Relaxed structures from a DFT study of interstitial Cr in InAl7N8 (Cm)

They can include metastable forms and reference structures, such as a clean host or a free molecule. Learned potentials proposed many of the starting structures, and made any amorphous part.

A periodic cell (Al28CrIn4N32, charge +4, atomic moments summing to 1.8 μB), relaxed in r2SCAN with forces of up to 0.14 eV/Å left:
65
Lattice="-5.0701 6.3149 5.4776 5.0701 6.3149 -5.4776 -5.1002 6.3149 -5.4806" pbc="T T T"
Al 0.025 11.082 -8.208
N -0.793 9.441 -7.536
N -0.627 12.615 -7.362
Al -2.587 15.797 -7.391
Al -2.521 12.655 -7.337
Al -2.772 9.514 -7.125
Al -0.158 12.497 -5.551
Al -4.906 15.829 -5.611
Al -0.057 6.363 -5.451
N 1.888 6.394 -5.503
In 0.005 9.459 -5.487
N 2.104 9.479 -5.505
In -5.057 12.618 -5.508
N -2.925 12.641 -5.471
N -3.025 15.805 -5.493
Al -5.162 9.481 -5.4
N -3.224 9.478 -5.363
Al -2.46 14.21 -4.552
N -0.694 7.804 -4.484
Al -2.563 7.893 -4.492
Al 2.537 7.926 -4.54
N -5.762 7.977 -4.474
N -5.763 10.986 -4.469
Al -2.569 11.042 -4.475
N -0.711 11.115 -4.485
N -5.823 17.149 -4.48
N -5.525 14.414 -4.449
N -3.171 4.717 -2.754
Al -0.012 7.88 -2.752
Al 0 11.071 -2.763
N 1.926 4.723 -2.736
Al -0.017 4.767 -2.714
Al -5.081 7.902 -2.743
N -3.177 7.909 -2.681
N 1.895 7.879 -2.743
Al -5.078 11.038 -2.742
N -3.17 11.024 -2.663
N -3.066 14.231 -2.74
Al -4.925 14.122 -2.636
N -0.704 6.331 -1.951
N -5.78 9.469 -2.026
N -0.684 12.622 -1.964
Al -2.471 3.189 -1.833
N -0.548 3.183 -1.798
Al -2.597 6.309 -1.841
Al -2.461 9.451 -1.814
N -0.549 9.48 -1.837
Al -7.557 12.62 -1.849
N -5.645 12.622 -1.819
Al -2.561 12.618 -1.835
N -3.265 6.194 -0.061
In -5.181 9.595 -0.091
In -10.152 12.629 -0.012
N -8.053 12.64 -0.013
N -2.94 9.426 0.128
Al -2.542 4.74 0.929
Al -3.453 7.728 0.861
Al -7.577 11.091 0.943
Al -2.677 11.229 0.895
N -5.498 7.774 0.971
N -5.699 11.211 1.025
Cr -1.616 9.204 1.676
N -3.165 4.777 2.733
N -3.112 7.944 2.716
Al -5.139 7.905 2.834

A periodic cell (Al28CrIn4N32, charge +6), relaxed in r2SCAN with forces of up to 0.27 eV/Å left:
65
Lattice="-5.0701 6.3149 5.4776 5.0701 6.3149 -5.4776 -5.1002 6.3149 -5.4806" pbc="T T T"
Al 0.065 11.133 -8.181
N -0.806 9.412 -7.596
N -0.63 12.616 -7.355
Al -2.58 15.798 -7.412
Al -2.529 12.67 -7.327
Al -2.914 9.521 -7.15
Al -4.863 15.834 -5.689
Al -0.065 6.363 -5.459
N 1.886 6.389 -5.506
In -0.002 9.46 -5.466
N 2.095 9.477 -5.51
Al -0.137 12.506 -5.542
In -5.048 12.576 -5.533
N -2.937 12.643 -5.465
N -3.022 15.797 -5.487
Al -5.17 9.476 -5.385
N -3.229 9.477 -5.365
Al -2.444 14.197 -4.555
N -0.701 7.801 -4.497
Al -2.572 7.899 -4.49
Al 2.524 7.916 -4.536
N -5.775 7.972 -4.466
N -5.771 10.984 -4.462
Al -2.57 11.04 -4.477
N -0.712 11.121 -4.496
N -5.837 17.101 -4.468
N -5.581 14.407 -4.442
Cr -6.539 15.588 -3.789
N -3.159 4.712 -2.756
Al -0.013 7.878 -2.763
Al 0.005 11.077 -2.777
N 1.908 4.747 -2.717
Al -0.043 4.778 -2.709
Al -5.079 7.907 -2.743
N -3.181 7.913 -2.676
N 1.888 7.883 -2.743
Al -5.07 11.03 -2.741
N -3.168 11.02 -2.66
N -3.052 14.227 -2.744
Al -4.88 14.069 -2.606
N -0.715 6.339 -1.954
N -5.78 9.468 -2.024
N -0.678 12.619 -1.962
N -0.552 9.482 -1.855
Al -2.46 3.183 -1.826
N -0.529 3.182 -1.792
Al -2.596 6.328 -1.83
Al -2.457 9.454 -1.823
Al -7.556 12.616 -1.85
N -5.649 12.612 -1.818
Al -2.551 12.599 -1.829
N -3.254 6.207 -0.055
In -5.19 9.575 -0.093
In 0.017 0.031 -0.022
N -8.06 12.633 -0.009
N -2.905 9.431 0.178
Al -2.549 4.746 0.93
Al -3.408 7.74 0.88
Al -7.566 11.091 0.938
Al -2.819 11.213 0.922
N -5.496 7.773 0.971
N -5.682 11.205 1.019
N -3.167 4.781 2.732
N -3.088 7.966 2.714
Al -5.16 7.904 2.82

A periodic cell (Al28CrIn4N32, charge +4, net moment 2 μB), relaxed in HSE06 with forces of up to 0.13 eV/Å left:
65
Lattice="-5.0701 6.3149 5.4776 5.0701 6.3149 -5.4776 -5.1002 6.3149 -5.4806" pbc="T T T"
Al 0.022 11.079 -8.212
N -0.796 9.44 -7.538
N -0.629 12.612 -7.365
Al -2.584 15.799 -7.39
Al -2.525 12.658 -7.335
Al -2.778 9.519 -7.128
Al -0.16 12.493 -5.554
Al -4.901 15.834 -5.615
Al -0.059 6.364 -5.451
N 1.888 6.392 -5.504
In -0.001 9.457 -5.495
N 2.094 9.476 -5.507
In -5.056 12.618 -5.507
N -2.931 12.644 -5.469
N -3.023 15.804 -5.492
Al -5.165 9.48 -5.397
N -3.225 9.48 -5.365
Al -2.455 14.21 -4.554
N -0.694 7.809 -4.487
Al -2.565 7.893 -4.491
Al 2.535 7.926 -4.539
N -5.762 7.971 -4.475
N -5.762 10.99 -4.472
Al -2.571 11.045 -4.472
N -0.711 11.109 -4.491
N -5.537 14.421 -4.451
N -5.826 17.145 -4.482
N -3.173 4.715 -2.756
Al -0.014 7.881 -2.752
Al 0 11.072 -2.766
N 1.925 4.727 -2.735
Al -0.018 4.771 -2.712
Al -5.083 7.903 -2.742
N -3.177 7.91 -2.679
N 1.894 7.882 -2.742
Al -5.077 11.037 -2.743
N -3.168 11.023 -2.659
N -3.066 14.23 -2.744
Al -4.923 14.123 -2.633
N -5.775 9.471 -2.019
N -0.679 12.622 -1.958
N -0.703 6.334 -1.944
Al -2.47 3.188 -1.833
N -0.548 3.184 -1.797
Al -2.598 6.307 -1.844
Al -2.461 9.451 -1.808
N -0.548 9.482 -1.838
Al -7.558 12.622 -1.849
N -5.644 12.622 -1.819
Al -2.557 12.618 -1.837
N -3.269 6.188 -0.064
In -5.171 9.596 -0.086
In -10.154 12.623 -0.008
N -8.06 12.641 -0.013
N -2.938 9.42 0.139
Al -2.544 4.734 0.929
Al -3.448 7.72 0.863
Al -7.577 11.093 0.941
Al -2.683 11.227 0.898
N -5.485 7.776 0.968
N -5.698 11.21 1.025
Cr -1.606 9.202 1.674
N -3.163 4.778 2.733
N -3.101 7.948 2.711
Al -5.137 7.906 2.835

A periodic cell (Al28CrIn4N32, charge +2, net moment 2 μB), relaxed in HSE06:
65
Lattice="-5.0701 6.3149 5.4776 5.0701 6.3149 -5.4776 -5.1002 6.3149 -5.4806" pbc="T T T"
Al -0.064 11.054 -8.243
Al 2.455 9.518 -7.476
N -0.729 9.518 -7.445
Al -2.642 9.519 -7.281
Al -2.562 12.626 -7.306
N -0.646 12.58 -7.257
Al -2.606 15.832 -7.339
N 1.919 6.337 -5.488
N -2.99 6.366 -5.491
In 0.014 9.517 -5.513
N 2.23 9.518 -5.521
N -2.99 12.67 -5.49
N -3.155 15.833 -5.498
Al -0.014 6.356 -5.443
N -2.982 9.518 -5.386
Al -2.426 7.879 -4.572
Al -2.426 11.156 -4.572
Al -2.556 14.253 -4.577
N -0.567 7.828 -4.466
Al 2.466 7.864 -4.503
N -0.567 11.207 -4.466
N -5.761 14.353 -4.505
N -5.762 17.313 -4.505
N -5.786 8.035 -4.447
N -5.786 11.001 -4.447
Cr -4.327 9.518 -3.874
N -3.23 4.792 -2.776
Al -0.044 4.798 -2.775
N -3.238 7.974 -2.779
N -3.238 11.061 -2.78
N -3.23 14.243 -2.776
Al -5.134 14.297 -2.765
N 1.869 4.777 -2.729
Al -5.214 7.764 -2.653
Al -0.003 7.92 -2.707
N 1.913 7.906 -2.703
Al -0.003 11.116 -2.706
Al -5.214 11.273 -2.653
N -5.726 9.518 -2.078
N -0.735 6.354 -1.98
N -0.735 12.682 -1.98
N -0.7 3.203 -1.948
Al -2.618 6.359 -1.866
Al -2.618 12.676 -1.866
Al -2.489 9.518 -1.82
N -0.584 9.518 -1.835
Al -7.632 12.725 -1.829
N -5.716 12.771 -1.78
Al -0.831 3.203 -0.123
In -5.071 9.518 -0.053
In 0.015 0.058 -0.032
In 0.014 6.349 -0.033
Al -5.084 6.364 0.035
N -3.152 6.384 -0.011
N -2.977 9.517 -0.021
Al -0.021 9.518 0.014
Al -2.538 7.961 0.938
Al -7.626 11.099 0.901
Al -2.539 11.075 0.938
Al -2.603 4.857 0.974
N -5.748 7.837 0.953
N -5.748 11.199 0.953
Al -5.114 7.922 2.702
N -3.201 7.945 2.749
N -3.156 4.814 2.775

A periodic cell (Al28CrIn4N32, charge +1, net moment 1 μB), relaxed in HSE06:
65
Lattice="-5.0701 6.3149 5.4776 5.0701 6.3149 -5.4776 -5.1002 6.3149 -5.4806" pbc="T T T"
Al -0.126 11.209 -8.087
N -0.676 9.471 -7.453
Al -2.602 9.471 -7.294
Al -2.555 12.661 -7.28
Al -2.624 15.786 -7.298
N -0.638 12.724 -7.227
In -5.088 6.317 -5.472
N -2.993 6.322 -5.459
In 0.01 9.471 -5.47
In -5.088 12.626 -5.472
N -2.993 12.621 -5.459
N -3.17 15.786 -5.47
Al -0.016 6.285 -5.402
N 1.937 6.301 -5.433
Al -5.105 9.471 -5.424
N -3.148 9.471 -5.447
N 2.107 9.471 -5.439
N -0.665 7.773 -4.487
Al -2.545 7.892 -4.521
Al 2.543 7.892 -4.507
N -5.749 8 -4.457
N -5.749 10.943 -4.457
Al -2.545 11.051 -4.521
N -0.665 11.169 -4.487
Al -2.519 14.166 -4.53
N -5.709 14.333 -4.437
N -5.709 17.24 -4.437
Cr -4.263 15.786 -3.629
Al -0.023 7.86 -2.751
Al -0.023 11.083 -2.751
N -3.193 4.746 -2.677
Al -0.006 4.748 -2.696
N 1.924 4.756 -2.694
Al -5.106 7.94 -2.717
N -3.197 7.906 -2.714
N 1.884 7.883 -2.708
Al -5.106 11.003 -2.717
N -3.197 11.037 -2.714
N -3.193 14.197 -2.677
Al -5.196 14.049 -2.61
N -0.709 6.318 -1.945
N -5.804 9.471 -1.934
Al -2.542 9.471 -1.854
N -0.631 9.471 -1.914
N -0.709 12.624 -1.945
Al -2.472 3.156 -1.76
N -0.566 3.156 -1.79
Al -2.596 6.327 -1.812
Al -7.625 12.596 -1.802
Al -2.596 12.616 -1.812
N -5.708 12.533 -1.749
Al -0.161 9.471 -0.143
N -3.134 6.326 0.045
In -5.056 9.471 0.006
N -2.927 9.471 0.008
Al -5.086 6.342 0.076
Al -7.589 11.091 0.947
Al -2.527 4.736 0.971
N -5.722 7.801 1.042
Al -2.517 7.897 0.975
Al -2.517 11.046 0.975
N -5.722 11.141 1.042
N -3.186 4.745 2.769
Al -5.076 7.88 2.782
N -3.146 7.871 2.784

A periodic cell (Al28CrIn4N32), relaxed in HSE06:
65
Lattice="-5.0701 6.3149 5.4776 5.0701 6.3149 -5.4776 -5.1002 6.3149 -5.4806" pbc="T T T"
Al -0.104 11.207 -8.084
N -0.667 9.471 -7.451
Al -2.59 9.471 -7.286
Al -2.56 12.675 -7.27
Al -2.63 15.786 -7.335
N -0.657 12.731 -7.229
N -3.238 15.786 -5.584
In -5.072 6.3 -5.464
In 0.029 9.471 -5.477
N 2.126 9.471 -5.477
In -5.072 12.643 -5.464
N -2.981 6.294 -5.44
Al -0.03 6.279 -5.405
N 1.934 6.278 -5.42
Al -5.113 9.471 -5.434
N -3.149 9.471 -5.443
N -2.981 12.648 -5.44
N -0.664 7.776 -4.489
Al -2.546 7.88 -4.519
Al 2.545 7.889 -4.536
N -5.745 7.995 -4.467
N -5.745 10.947 -4.467
Al -2.546 11.063 -4.519
N -0.664 11.167 -4.489
Al -2.539 14.242 -4.482
N -5.696 14.345 -4.431
N -5.696 17.227 -4.431
Cr -4.151 15.786 -3.621
Al -0.022 7.866 -2.753
Al -0.022 11.076 -2.752
Al -0.008 4.749 -2.693
N 1.925 4.757 -2.681
Al -5.108 7.935 -2.722
N -3.199 7.92 -2.711
N 1.884 7.88 -2.741
Al -5.108 11.007 -2.722
N -3.199 11.023 -2.712
N -3.249 4.836 -2.617
Al -5.174 14.05 -2.606
N -3.249 14.107 -2.618
Al -2.491 3.157 -1.855
N -0.703 6.326 -1.939
N -5.803 9.471 -1.947
N -0.645 9.471 -1.914
N -0.702 12.616 -1.939
N -0.567 3.156 -1.796
Al -2.598 6.35 -1.797
Al -2.544 9.472 -1.845
N -5.727 12.527 -1.751
Al -7.63 12.582 -1.793
Al -2.598 12.592 -1.798
Al -0.102 9.471 -0.145
In -5.07 9.471 0.005
N -2.941 9.471 0.018
Al -5.1 6.348 0.073
N -3.136 6.35 0.058
Al -2.525 4.739 0.941
N -5.73 7.804 1.048
Al -2.505 7.906 0.988
Al -7.609 11.015 0.996
Al -2.505 11.036 0.988
N -5.73 11.139 1.048
N -3.186 4.748 2.736
Al -5.078 7.879 2.784
N -3.146 7.871 2.797

A periodic cell (Al28CrIn4N32, charge +6), relaxed in HSE06 with forces of up to 0.22 eV/Å left:
65
Lattice="-5.0701 6.3149 5.4776 5.0701 6.3149 -5.4776 -5.1002 6.3149 -5.4806" pbc="T T T"
Al 0.116 11.132 -8.119
N -0.828 9.468 -7.636
N -0.611 12.622 -7.344
Al -2.518 12.652 -7.331
Al -2.837 9.475 -7.168
Al -4.756 15.789 -5.747
Al -0.111 6.429 -5.521
N 1.839 6.395 -5.511
In 0.001 9.471 -5.456
N 2.083 9.472 -5.504
Al -0.115 12.51 -5.526
In -5.048 12.589 -5.519
N -2.947 12.647 -5.466
N -2.925 15.787 -5.488
Al -5.161 9.471 -5.387
N -3.221 9.472 -5.38
N -0.717 7.819 -4.5
Al -2.579 7.905 -4.485
Al 2.524 7.891 -4.546
N -5.769 7.956 -4.477
N -5.768 10.987 -4.477
Al -2.578 11.038 -4.484
N -0.717 11.123 -4.5
Al -2.435 14.164 -4.523
N -5.637 14.483 -4.504
N -5.652 17.086 -4.505
Cr -6.47 15.777 -3.917
Al -5.067 7.9 -2.759
Al -0.007 7.868 -2.776
Al -5.067 11.041 -2.758
Al -0.005 11.076 -2.776
N -3.111 4.722 -2.749
N 1.899 4.724 -2.685
N -3.172 7.926 -2.664
N 1.894 7.865 -2.746
N -3.171 11.016 -2.663
N -3.106 14.22 -2.748
Al -0.074 4.749 -2.622
Al -4.948 14.122 -2.635
N -5.767 9.471 -2.066
Al -7.632 9.472 -1.98
N -0.709 6.345 -1.943
N -0.542 9.472 -1.858
Al -7.585 12.609 -1.854
N -5.678 12.633 -1.863
N -0.706 12.6 -1.944
Al -2.478 3.158 -1.817
N -0.574 3.159 -1.776
Al -2.584 6.348 -1.815
Al -2.455 9.47 -1.802
Al -2.58 12.594 -1.815
In -5.287 9.476 -0.125
N -3.236 6.23 -0.036
N -8.021 12.612 0.009
In -10.121 12.667 -0.04
N -2.884 9.468 0.235
Al -2.546 4.74 0.93
Al -3.349 7.747 0.951
N -5.487 7.752 1.004
Al -7.506 11.097 0.956
N -5.498 11.192 1.006
Al -3.324 11.194 0.955
N -3.175 4.765 2.732
N -3.163 7.912 2.787
Al -5.144 7.883 2.86

A periodic cell (Al28CrIn4N32, charge +5, net moment 1 μB), relaxed in HSE06 with forces of up to 0.33 eV/Å left:
65
Lattice="-5.0701 6.3149 5.4776 5.0701 6.3149 -5.4776 -5.1002 6.3149 -5.4806" pbc="T T T"
Al 0.022 11.079 -8.206
N -0.811 9.43 -7.582
N -0.635 12.609 -7.371
Al -2.579 15.804 -7.399
Al -2.529 12.678 -7.334
Al -2.787 9.555 -7.152
Al -4.881 15.9 -5.665
Al -0.167 12.49 -5.565
In -5.092 6.321 -5.481
N 1.898 6.374 -5.493
In -0.006 9.46 -5.482
N 2.086 9.475 -5.51
In -5.029 12.558 -5.548
N -2.927 12.649 -5.462
N -3.035 15.801 -5.484
Al -0.05 6.357 -5.438
Al -5.16 9.473 -5.396
N -3.221 9.483 -5.381
N -0.697 7.806 -4.494
Al -2.569 7.899 -4.496
Al 2.53 7.923 -4.538
N -5.767 7.971 -4.469
N -5.764 10.986 -4.467
Al -2.57 11.04 -4.47
N -0.714 11.114 -4.496
Al -2.454 14.207 -4.549
N -5.853 17.095 -4.459
N -5.578 14.383 -4.443
N -3.178 4.717 -2.758
Al -0.014 7.883 -2.759
Al 0.007 11.086 -2.779
Al -0.03 4.782 -2.71
N 1.897 4.769 -2.708
Al -5.082 7.904 -2.74
N -3.179 7.916 -2.68
N 1.89 7.897 -2.742
Al -5.07 11.034 -2.741
N -3.164 11.022 -2.655
N -3.06 14.23 -2.739
Al -4.889 14.119 -2.546
N -5.772 9.472 -2.014
N -0.667 12.629 -1.957
N -0.719 6.345 -1.949
Al -2.468 3.198 -1.829
N -0.547 3.19 -1.793
Al -2.61 6.314 -1.843
Al -2.456 9.452 -1.819
N -0.548 9.491 -1.849
Al -7.548 12.622 -1.844
N -5.639 12.616 -1.81
Al -2.547 12.607 -1.826
N -3.278 6.186 -0.067
In -5.175 9.597 -0.084
N -8.07 12.639 -0.014
N -2.901 9.401 0.175
Al -2.548 4.738 0.925
Al -3.48 7.711 0.858
Al -7.577 11.099 0.947
Al -2.705 11.213 0.944
N -5.487 7.778 0.968
N -5.699 11.205 1.025
Cr -1.543 9.112 1.624
N -3.161 4.789 2.732
N -3.05 7.984 2.673
Al -5.154 7.922 2.833

A periodic cell (Al28CrIn4N32, charge +6), relaxed in HSE06 with forces of up to 0.28 eV/Å left:
65
Lattice="-5.0701 6.3149 5.4776 5.0701 6.3149 -5.4776 -5.1002 6.3149 -5.4806" pbc="T T T"
Al 0.026 11.067 -8.222
N -0.795 9.415 -7.579
N -0.628 12.597 -7.382
Al -2.573 15.795 -7.405
Al -2.526 12.658 -7.341
Al -2.782 9.546 -7.168
Al -4.874 15.89 -5.676
In -5.02 12.54 -5.56
Al -0.164 12.488 -5.575
N -2.971 6.335 -5.492
Al -0.029 6.322 -5.468
N 1.909 6.355 -5.503
N 2.101 9.44 -5.5
In -0.03 9.462 -5.515
N -2.919 12.639 -5.47
N -3.028 15.795 -5.493
Al -5.153 9.465 -5.412
N -3.212 9.484 -5.392
Al -2.447 14.199 -4.559
N -0.673 7.779 -4.506
Al -2.592 7.916 -4.503
Al 2.53 7.88 -4.533
N -5.752 7.96 -4.483
N -5.768 10.969 -4.482
Al -2.569 11.04 -4.479
N -0.7 11.097 -4.507
N -5.574 14.357 -4.463
N -5.84 17.088 -4.474
N -3.174 4.703 -2.762
Al -5.067 11.019 -2.754
Al 0.016 11.07 -2.783
Al -0.027 4.772 -2.721
N 1.899 4.756 -2.717
Al -5.083 7.891 -2.741
N -3.165 7.908 -2.693
Al -0.003 7.873 -2.745
N 1.903 7.881 -2.749
N -3.155 11.01 -2.669
N -3.054 14.215 -2.749
Al -4.883 14.104 -2.561
N -0.715 6.335 -1.959
N -5.764 9.459 -2.022
N -0.654 12.612 -1.961
Al -2.469 3.182 -1.857
Al -2.607 6.3 -1.851
N -0.543 9.477 -1.861
Al -7.54 12.622 -1.863
N -0.55 3.178 -1.799
Al -2.453 9.446 -1.818
N -5.633 12.602 -1.825
Al -2.54 12.593 -1.838
N -3.275 6.172 -0.076
In -5.167 9.581 -0.092
In -10.16 12.618 -0.011
N -2.899 9.389 0.164
Al -2.552 4.742 0.931
Al -3.47 7.699 0.851
Al -7.57 11.084 0.944
Al -2.698 11.192 0.934
N -5.482 7.766 0.962
N -5.694 11.195 1.013
Cr -1.536 9.095 1.611
N -3.152 4.783 2.733
N -3.046 7.976 2.668
Al -5.15 7.907 2.825

A periodic cell (Al28CrIn4N32, charge +2, net moment 4 μB), relaxed in HSE06:
65
Lattice="-5.0701 6.3149 5.4776 5.0701 6.3149 -5.4776 -5.1002 6.3149 -5.4806" pbc="T T T"
Al -0.053 11.086 -8.257
N -0.672 9.518 -7.503
Al 2.411 9.518 -7.505
Al -2.583 9.518 -7.328
Al -2.555 12.628 -7.307
N -0.636 12.615 -7.273
Al -2.651 15.833 -7.283
Al -0.002 6.339 -5.452
N 1.923 6.331 -5.494
N -2.988 6.371 -5.492
N -2.76 9.517 -5.461
In -0.046 9.517 -5.532
N 2.187 9.518 -5.53
N -2.988 12.665 -5.492
N -3.194 15.833 -5.455
Al -2.365 7.868 -4.593
Al -2.364 11.168 -4.594
Al -2.56 14.247 -4.575
N -0.518 7.808 -4.46
Al 2.426 7.864 -4.491
N -0.517 11.227 -4.46
N -5.765 14.333 -4.512
N -5.765 17.333 -4.512
N -5.796 8.085 -4.445
N -5.799 10.953 -4.444
Cr -4.242 9.52 -4.032
N -3.229 4.814 -2.782
Al -0.047 4.803 -2.76
N -3.245 8.005 -2.804
N -3.246 11.029 -2.807
N -3.229 14.222 -2.782
Al -5.123 14.265 -2.779
N 1.873 4.779 -2.736
Al 0.002 7.914 -2.692
N 1.907 7.906 -2.687
Al 0.002 11.121 -2.692
Al -5.25 7.866 -2.618
Al -5.253 11.17 -2.617
N -0.73 3.203 -1.952
N -0.738 6.357 -1.962
N -0.739 12.679 -1.963
Al -2.622 6.373 -1.87
N -5.833 9.518 -1.933
Al -2.623 12.663 -1.871
Al -2.481 9.517 -1.815
N -0.581 9.518 -1.83
Al -7.626 12.723 -1.829
N -5.707 12.736 -1.794
Al -0.964 3.204 -0.147
In 0.013 0.088 -0.015
In 0.013 6.318 -0.014
Al -5.072 6.382 0.026
N -3.148 6.39 -0.016
In -5.071 9.518 0.013
N -2.973 9.518 -0.019
Al -0.037 9.518 0.032
Al -2.536 7.955 0.935
Al -7.63 11.104 0.903
Al -2.535 11.081 0.935
Al -2.645 4.857 0.988
N -5.754 7.824 0.975
N -5.754 11.212 0.976
Al -5.118 7.918 2.718
N -3.197 7.942 2.742
N -3.163 4.814 2.792

A periodic cell (Al28CrIn4N32, charge +1, net moment 3 μB), relaxed in HSE06:
65
Lattice="-5.0701 6.3149 5.4776 5.0701 6.3149 -5.4776 -5.1002 6.3149 -5.4806" pbc="T T T"
Al -0.128 11.102 -8.092
N -0.746 9.471 -7.37
Al -2.528 12.664 -7.269
Al -2.629 9.471 -7.247
N -0.611 12.674 -7.236
N -2.965 6.31 -5.451
N 2.114 9.471 -5.462
N -2.965 12.633 -5.451
Al 0.012 6.342 -5.416
N 1.931 6.347 -5.45
Al -5.125 9.471 -5.414
N -3.179 9.471 -5.414
In 0.015 9.471 -5.433
In -5.068 12.68 -5.445
N -2.658 15.786 -5.421
In -5.067 18.892 -5.445
N -0.667 7.781 -4.457
Al -2.543 7.89 -4.526
Al 2.553 7.908 -4.507
N -5.746 7.976 -4.473
N -5.747 10.967 -4.473
Al -2.543 11.053 -4.526
N -0.667 11.161 -4.457
Al -2.353 14.132 -4.532
N -5.838 14.301 -4.382
N -5.838 17.271 -4.382
Cr -4.202 15.786 -4.115
N -3.208 4.699 -2.746
Al -5.103 7.897 -2.738
N -3.21 7.865 -2.735
Al -0.031 7.878 -2.713
N 1.895 7.895 -2.693
Al -5.103 11.046 -2.738
N -3.21 11.078 -2.735
Al -0.031 11.064 -2.713
N -3.208 14.243 -2.746
Al 0.011 4.764 -2.645
N 1.907 4.765 -2.638
Al -5.198 14.155 -2.615
N -5.713 9.471 -1.991
Al -2.638 9.471 -1.958
N -0.717 6.326 -1.914
N -0.727 9.471 -1.921
N -0.717 12.616 -1.914
Al -2.491 3.156 -1.806
N -0.578 3.156 -1.792
Al -2.605 6.302 -1.823
Al -7.622 9.471 -1.807
Al -7.598 12.593 -1.791
N -5.681 12.583 -1.758
Al -2.605 12.64 -1.824
Al -0.874 9.471 -0.081
N -3.139 6.28 0.028
In -5.119 9.471 -0.004
N -2.867 9.471 -0.006
Al -5.058 6.285 0.061
Al -7.423 11.126 0.945
Al -2.518 4.72 0.971
Al -2.631 7.82 1.029
Al -2.631 11.123 1.029
N -5.569 7.748 1.064
N -5.569 11.195 1.064
N -3.175 4.732 2.785
Al -5.059 7.864 2.832
N -3.163 7.863 2.84

A periodic cell (Al28CrIn4N32, charge +1, net moment 5 μB), relaxed in HSE06 with forces of up to 0.22 eV/Å left:
65
Lattice="-5.0701 6.3149 5.4776 5.0701 6.3149 -5.4776 -5.1002 6.3149 -5.4806" pbc="T T T"
Al -0.114 11.081 -8.112
N -0.732 9.471 -7.376
Al -2.523 12.661 -7.264
Al -2.623 9.471 -7.245
N -0.606 12.658 -7.248
N 2.114 9.471 -5.456
N -2.959 6.305 -5.444
Al 0.012 6.358 -5.421
N 1.922 6.361 -5.448
Al -5.122 9.471 -5.41
N -3.173 9.471 -5.411
In 0.018 9.471 -5.435
N -2.959 12.638 -5.444
Al 0.012 12.584 -5.421
In -5.068 12.702 -5.438
In -5.068 18.871 -5.438
Al -2.542 7.889 -4.525
Al 2.554 7.911 -4.504
N -5.743 7.967 -4.48
N -5.743 10.975 -4.48
Al -2.542 11.053 -4.525
Al -2.319 14.114 -4.512
N -0.668 7.79 -4.449
N -0.668 11.153 -4.449
N -5.895 14.306 -4.392
N -5.895 17.266 -4.392
Cr -4.164 15.786 -4.305
N -3.19 4.708 -2.727
Al -5.097 7.885 -2.746
N -3.208 7.859 -2.737
Al -0.03 7.884 -2.702
N 1.901 7.896 -2.687
Al -5.097 11.058 -2.746
N -3.208 11.084 -2.737
Al -0.03 11.059 -2.702
N -3.19 14.234 -2.727
Al 0.012 4.766 -2.63
N 1.901 4.765 -2.62
Al -5.184 14.176 -2.634
N -5.688 9.471 -2.017
Al -2.666 9.471 -1.969
N -0.713 6.331 -1.907
N -0.74 9.471 -1.896
N -0.713 12.611 -1.907
Al -2.486 3.156 -1.794
N -0.577 3.156 -1.785
Al -2.599 6.302 -1.812
Al -7.593 9.471 -1.822
Al -7.593 12.596 -1.787
N -5.677 12.599 -1.77
Al -2.599 12.64 -1.812
Al -1.016 9.471 -0.069
N -3.148 6.266 0.03
N -7.617 9.471 0.042
In -5.158 9.471 -0.007
N -2.923 9.471 -0.003
Al -2.516 4.717 0.974
Al -2.684 7.799 1.041
Al -7.389 11.143 0.966
Al -2.684 11.143 1.041
N -5.539 7.733 1.072
N -5.539 11.209 1.072
N -3.169 4.732 2.79
Al -5.058 7.862 2.848
N -3.169 7.863 2.858

A periodic cell (Al28CrIn4N32, charge +5, net moment 1 μB), relaxed in DD-RSH-CAM with forces of up to 0.29 eV/Å left:
65
Lattice="-5.0701 6.3149 5.4776 5.0701 6.3149 -5.4776 -5.1002 6.3149 -5.4806" pbc="T T T"
Al 0.024 11.077 -8.209
N -0.81 9.431 -7.581
N -0.632 12.608 -7.372
Al -2.577 15.801 -7.403
Al -2.524 12.675 -7.337
Al -2.786 9.551 -7.147
Al -4.884 15.914 -5.674
Al -0.168 12.491 -5.566
In -5.023 12.55 -5.553
In -5.092 6.328 -5.482
N 1.897 6.375 -5.493
In -0.009 9.463 -5.478
N 2.087 9.477 -5.509
N -2.922 12.647 -5.465
N -3.04 15.8 -5.485
Al -0.053 6.355 -5.433
Al -5.16 9.474 -5.395
N -3.22 9.483 -5.38
N -0.696 7.803 -4.491
Al -2.566 7.896 -4.496
Al 2.532 7.926 -4.54
N -5.768 7.977 -4.467
N -5.766 10.985 -4.465
Al -2.566 11.041 -4.47
N -0.714 11.12 -4.496
Al -2.459 14.204 -4.549
N -5.847 17.099 -4.463
N -5.562 14.385 -4.439
N -3.177 4.719 -2.755
Al -0.013 7.881 -2.759
Al 0.005 11.089 -2.781
Al -0.029 4.779 -2.714
N 1.901 4.761 -2.713
Al -5.083 7.906 -2.741
N -3.179 7.914 -2.681
N 1.891 7.894 -2.744
Al -5.071 11.033 -2.741
N -3.165 11.022 -2.657
N -3.065 14.229 -2.738
Al -4.892 14.119 -2.534
N -0.718 6.343 -1.952
N -5.773 9.473 -2.016
N -0.67 12.63 -1.959
N -0.548 9.492 -1.853
Al -2.47 3.199 -1.826
N -0.548 3.188 -1.794
Al -2.608 6.315 -1.842
Al -2.457 9.45 -1.819
Al -7.547 12.619 -1.844
N -5.639 12.615 -1.806
Al -2.548 12.605 -1.827
N -3.279 6.191 -0.063
In -5.178 9.598 -0.084
N -8.068 12.638 -0.015
N -2.904 9.399 0.177
Al -2.548 4.739 0.925
Al -3.488 7.712 0.861
Al -7.579 11.101 0.949
Al -2.7 11.216 0.937
N -5.486 7.777 0.969
N -5.704 11.206 1.027
Cr -1.545 9.112 1.627
N -3.162 4.786 2.733
N -3.052 7.982 2.673
Al -5.159 7.92 2.833
